Calculated properties

BaThSbS in P4/nmm; r²SCAN+rVV10; formation energy from the elements -1.7 eV per atom
CrNb₂Mo₂O₁₄ in Cm; r²SCAN+rVV10; theoretical density 4.41 g/cm³; ΔE vs. competing phases 56 meV per atom; cohesive energy per atom 5.90 eV per atom
CdZn₂BeTe₄ in P-42m; r²SCAN+rVV10; bulk modulus 51 GPa
Na₈SiO₆ in P6₃cm, (10-10) surface plane; r2SCAN; ionization potential (IP) 3.3 eV
FeSi15H14 in P3; r2SCAN; theoretical density 1.86 g/cm³; ΔE vs. competing phases 93 meV per atom; cohesive energy per atom 3.52 eV per atom
pyrite-type NiAs₂ in Pa-3; LDA; bulk modulus 144 GPa
Ba₆La₃Cu₆Ta₃O₂₅ in Pmm2, (001) surface plane; r2SCAN; surface energy γ 1.0 J/m2
(NH₄)₄KMgZn₆In₂F₂₁ in P1; r2SCAN; magnetic moment per atom 0.0 Bohr magnetons per atom
La₃AgSb₂Te₂ in I2₁2₁2₁, neutral Ag vacancy (V_Ag); r²SCAN+rVV10; vacancy-induced change in total magnetic moment 0.00 μ_B
CdAs₂O₆ in P-31m, (10-11) surface plane; HSE06, with the vacuum from r²SCAN+rVV10; HSE06 ionization potential 9.26 eV; EA (HSE06, most stable surface) 5.02 eV
SnOF₂ in Pnma; DD-RSH-CAM with spin-orbit coupling; offset of the lowest direct gap above the band gap calculated with DD-RSH-CAM 0.00 eV
Li₂SrSn₂Te₄ in R-3m; r2SCAN; ε∞ (r2SCAN) 9.95